DFT results

Task: estimate the transition-state theory on RPBE with r2SCAN+rVV10's prefactor result for a single Ni adatom on Cu(111) under 1.5% of biaxial tension (remark: not checked against measurements; only a scale, as the barrier is under 3 kT).
Answer: rate per path of hopping in the easiest direction (25 °C) 3.7e+11 s⁻¹, rate per path of hopping in the easiest direction (100 °C) 5.3e+11 s⁻¹, rate per path of hopping in the easiest direction (250 °C) 7.9e+11 s⁻¹ and rate per path of hopping in the easiest direction (400 °C) 9.9e+11 s⁻¹

Task: estimate the transition-state theory on r2SCAN+rVV10 result for a single Cu atom adsorbed on Ir(100) (remark: this method missed its lab check on barriers).
Answer: rate per path of hopping in the easiest direction (25 °C) 2.2 s⁻¹, rate per path of hopping in the easiest direction (100 °C) 630 s⁻¹, rate per path of hopping in the easiest direction (250 °C) 390000 s⁻¹ and rate per path of hopping in the easiest direction (400 °C) 1.4e+07 s⁻¹

Task: estimate the transition-state theory on RPBE with r2SCAN+rVV10's prefactor result for a single Ti adatom on H/Ru(0001) (θ_H = 1 ML in fcc hollows) (remark: the same calculation in r2SCAN+rVV10 missed its lab check on barriers; it has partly or wholly broken a bond of the surface).
Answer: rate per path of hopping in the easiest direction (25 °C) 690000 s⁻¹, rate per path of hopping in the easiest direction (100 °C) 1.6e+07 s⁻¹, rate per path of hopping in the easiest direction (250 °C) 5.7e+08 s⁻¹ and rate per path of hopping in the easiest direction (400 °C) 4.1e+09 s⁻¹

Q: What does transition-state theory on RPBE with r2SCAN+rVV10's prefactor give for a single Zn atom adsorbed on Ta(110) (remark: the same calculation in r2SCAN+rVV10 missed its lab check on barriers)?
A: The rate per path of hopping in the easiest direction (25 °C) is 3.9e+09 s⁻¹, the rate per path of hopping in the easiest direction (100 °C) is 1.2e+10 s⁻¹ and the rate per path of hopping in the easiest direction (250 °C) is 4e+10 s⁻¹.

Task: estimate the transition-state theory on PBEsol result for one Ir atom adsorbed on Si(111) with each topmost Si atom capped by a single H (remark: the same calculation in r2SCAN+rVV10 missed its lab check on barriers; the search for paths was incomplete; a saddle lies slightly off the traced path; it lies within the top layers, so is no ordinary adatom; the prefactor is assumed, and may be tenfold off).
Answer: rate per path of hopping in the easiest direction (25 °C) 0.050 s⁻¹, rate per path of hopping in the easiest direction (100 °C) 42 s⁻¹, rate per path of hopping in the easiest direction (250 °C) 100000 s⁻¹ and rate per path of hopping in the easiest direction (400 °C) 8e+06 s⁻¹

Task: estimate the transition-state theory on RPBE with r2SCAN+rVV10's prefactor result for a single adatom of Ru on W(110) with one quarter of its top-layer sites taken by Mg (remark: not checked against measurements; the added element's arrangement is assumed).
Answer: rate per path of hopping in the easiest direction (25 °C) 3.4e-21 s⁻¹, rate per path of hopping in the easiest direction (100 °C) 1.5e-14 s⁻¹, rate per path of hopping in the easiest direction (250 °C) 5.6e-07 s⁻¹ and rate per path of hopping in the easiest direction (400 °C) 0.0088 s⁻¹

Task: estimate the transition-state theory on r2SCAN+rVV10 with PBEsol's prefactor result for a single adatom of Ru on Mo(110) with one quarter of its top-layer sites taken by Mn (remark: not checked against measurements; the added element's arrangement is assumed).
Answer: rate per path of hopping in the easiest direction (25 °C) 0.0044 s⁻¹, rate per path of hopping in the easiest direction (100 °C) 3.9 s⁻¹, rate per path of hopping in the easiest direction (250 °C) 9100 s⁻¹ and rate per path of hopping in the easiest direction (400 °C) 660000 s⁻¹

Task: estimate the transition-state theory on RPBE result for a single Cu adatom on a coherently strained Ni bilayer on a substrate of Co(0001) (remark: not checked against measurements; the added element's arrangement is assumed; only a scale, as the barrier is under 3 kT).
Answer: rate per path of hopping in the easiest direction (25 °C) 1.8e+11 s⁻¹, rate per path of hopping in the easiest direction (100 °C) 2.8e+11 s⁻¹, rate per path of hopping in the easiest direction (250 °C) 4.7e+11 s⁻¹ and rate per path of hopping in the easiest direction (400 °C) 6.3e+11 s⁻¹

Q: What does transition-state theory on r2SCAN+rVV10 with PBEsol's prefactor give for a single Co atom adsorbed on Rh(111) (remark: this method missed its lab check on barriers; the slab's magnetism may be an artefact; only a scale, as the barrier is under 3 kT)?
A: The rate per path of hopping in the easiest direction (250 °C) is 1.8e+11 s⁻¹ and the rate per path of hopping in the easiest direction (400 °C) is 3.4e+11 s⁻¹.

Task: estimate the transition-state theory on RPBE with rev-vdW-DF2's prefactor result for isolated C_ad on θ-TaN(0001) (clean, Ta termination) (remark: the same calculation in r2SCAN+rVV10 missed its lab check on barriers).
Answer: rate per path of hopping in the easiest direction (25 °C) 4300 s⁻¹, rate per path of hopping in the easiest direction (100 °C) 320000 s⁻¹, rate per path of hopping in the easiest direction (250 °C) 4.4e+07 s⁻¹ and rate per path of hopping in the easiest direction (400 °C) 6.6e+08 s⁻¹